DFT results

Q: What does RPBE give for a near-interface Si dangling bond backbonded to 2 Si + 1 O, SiO$_{2}$ on Si(001), model 3 (0.7 Å into the Si from interface 2, total charge 0, reaction: Si-H + HF → Si-F + H2) (remark: one path at one site in one model; an end point may not be fully relaxed; not checked against measurements)?
A: The initial-state energy E$_{IS}$ referenced to the isolated neutral passivated dangling bond and HF(g) is 0.58 eV, the energy of the activated complex (ref. charge-neutral passivated site alone and free HF) is 1.77 eV and the reaction energy ΔE$_{r}$ with non-interacting reactants and non-interacting products is -0.80 eV.

Task: estimate the RPBE result for the •Si≡C3 defect near the SiO$_{2}$/4H-SiC(11$\bar{2}$0) interface (0.8 Å into the 4H-SiC from interface 1, total charge 0, reaction: Si-H + HF → Si-F + H2) (remark: one path at one site in one model; not checked against measurements).
Answer: initial-state energy E$_{IS}$ referenced to the isolated neutral passivated dangling bond and HF(g) 0.36 eV, energy of the activated complex (ref. charge-neutral passivated site alone and free HF) 2.23 eV, energy of the reaction end point, taking the isolated charge-neutral passivated site plus HF(g) as zero 1.01 eV and reaction energy ΔE$_{r}$ with non-interacting reactants and non-interacting products -0.88 eV